{"compound": "the reaction SiH4* → SiH3* + H* on Rh(111) precovered with 1.3 acac per nm²", "system": "1.57 nm² cell, acac: acetylacetonate", "method": "r²SCAN+rVV10//rev-vdW-DF2", "remark": "not checked against measurements; it may split as it lands; a bond is so stretched that an adsorbate may be little more than its pieces; an adsorbed state may be short-lived; the slab's lower magnetic state isn't used", "reaction energy with each species adsorbed separately [eV]": -2.99}
{"compound": "conversion of surface-bound cyclo[C(CC)CCC(CH)CHCH] to cyclo[C(C)CCC(CC)CHCH] by O adatoms, with OH* as co-product, on Ru(10-15)", "method": "rev-vdW-DF2", "remark": "not checked against measurements", "reaction energy with each species adsorbed separately [eV]": 0.57}
{"compound": "β-Si3N4(0001) with 6.0 OH/nm² and 6.0 NH/nm²", "system": "reaction O-H* + Hf(OtBu)4 → O-Hf(OtBu)3* + tBuOH (Hf(OtBu)4 = tetrakis(tert-butoxo)hafnium), in-plane cell area 1.50 nm²", "method": "HSE06-D3(BJ)//r²SCAN+rVV10", "remark": "not checked against measurements; the slab has a lower form", "ΔE_rxn (separated reactants → adsorbed products) [eV]": -1.62, "ΔEr for non-interacting reactants going to non-interacting products [eV]": -1.06, "ΔE_des (gaseous product) [eV]": 0.56}
{"compound": "amorphous SiOₓ with x = 1.5 (modelled as Si44O66)", "system": "reaction Si-Si + HF → Si-F + H-Si of one molecule with one Si-Si bond, at one 2.33 Å bond picked for a low transition state, with the attacked Si bonded to 2 O and 2 Si, and the leaving Si to 2 O and 2 Si at angles of 101°, 111° and 122° to the bond", "method": "rev-vdW-DF2 on r²SCAN+rVV10 geometries", "remark": "the same calculation in r2SCAN+rVV10 missed its lab check on reaction energies; the glass is a bond-switching model", "energy change on reaction, starting from the free gas and the gas-free glass (negative when favoured) [eV]": -0.68}
{"compound": "bond scission in SiH3CH3* yielding SiH2CH3* + H* on Si-terminated HfSi(210) (axes chosen so that b < c < a)", "method": "r²SCAN+rVV10//rev-vdW-DF2", "remark": "not checked against measurements", "reaction energy with each species adsorbed separately [eV]": -0.12}
{"compound": "the reaction (Cp)* → cyclo[CCHCHCHCH]* + H* on Ir(111)", "method": "rev-vdW-DF2", "remark": "not checked against measurements", "reaction energy with each species adsorbed separately [eV]": 0.60}
{"compound": "CHCC* fragmentation step giving CH* + C2* on an Co(0001) slab", "method": "rev-vdW-DF2", "remark": "not checked against measurements", "reaction energy with each species adsorbed separately [eV]": 0.15}
{"compound": "CH3CH* → CH3* + CH* on Al/Sc-terminated Al3Sc(111)", "method": "optB88-vdW//rev-vdW-DF2", "remark": "not checked against measurements", "reaction energy with each species adsorbed separately [eV]": 0.47}
{"compound": "bare tungsten(110)", "system": "reaction AlEt3 → AlEt2* + Et* (AlEt3 = triethylaluminium) at a full inhibitor layer of (dimethylamino)trimethylsilane (bound by SiMe3(NMe2) → SiC5H14N* + ½ H2; 2.0 per nm²), in-plane cell area 1.48 nm²", "method": "r²SCAN+rVV10", "remark": "not checked against measurements", "ΔE_rxn (separated reactants → adsorbed products) [eV]": -1.40}
{"compound": "clean (100)-oriented TiN surface", "system": "reaction HfCp2Cl2 → Hf(C5H5)2Cl* + Cl* (HfCp2Cl2 = dichlorobis(cyclopentadienyl)hafnium), in-plane cell area 1.16 nm²", "method": "optB88-vdW//r²SCAN+rVV10", "remark": "not checked against measurements", "ΔE_rxn (separated reactants → adsorbed products) [eV]": -0.96}
{"compound": "SiHBr3(ads) → SiBr3(ads) + H(ads) on Si-terminated NbSi2(10-12)", "method": "rev-vdW-DF2", "remark": "not checked against measurements", "reaction energy with each species adsorbed separately [eV]": -1.16}
{"compound": "hydroxylated monoclinic ZrO2(-111) with 4.5 bridging OH nm⁻²", "system": "reaction Hf(NO3)4 → Hf(NO3)3* + NO3*, in-plane cell area 1.33 nm²", "method": "ωB97M-V//r²SCAN+rVV10", "remark": "not checked against measurements", "reaction energy from the separated reactants to the adsorbed products, with the surface annealed [eV]": -3.70}
{"compound": "Mo(C6H6)(CO)* fragmentation step giving Mo(CO)* + C6H6* on an Mo(110) slab", "method": "RPBE//rev-vdW-DF2", "remark": "this method puts whole depositions too far uphill; close to its periodic image, so may depend on the cell's size", "reaction energy with each species adsorbed separately [eV]": 0.24}
{"compound": "amorphous SiO2 with 4.1×10¹⁴ OH/cm²", "system": "reaction [C4H12NSi]* + Ru(cymene)(chd) → [C4H12NSi]Ru(cymene)* + chd (Ru(cymene)(chd) = (1,3-cyclohexadiene)(p-cymene)ruthenium) at a full inhibitor layer of bis(dimethylamino)dimethylsilane (bound by SiMe2(NMe2)2 + H* → SiC4H12N* + C2H7N; 2.1 per nm²), in-plane cell area 1.45 nm²", "method": "rev-vdW-DF2//r²SCAN+rVV10", "remark": "not checked against measurements; a spectator ligand has slipped on or left its metal; one patch of a glass that a learned potential made; the slab has a lower form", "ΔEr for non-interacting reactants going to non-interacting products [eV]": 2.54}
{"compound": "reaction NiF* → Ni* + F* on Ni-terminated δ-Ni2Si(100) (axes b < a < c)", "method": "optB88-vdW//rev-vdW-DF2", "remark": "this method puts whole depositions too far uphill", "reaction energy with each species adsorbed separately [eV]": -0.68}
{"compound": "the reaction SiHI2* → SiHI* + I* on Si-terminated Mo3Si(110)", "method": "optB88-vdW//rev-vdW-DF2", "remark": "not checked against measurements", "reaction energy with each species adsorbed separately [eV]": -0.02}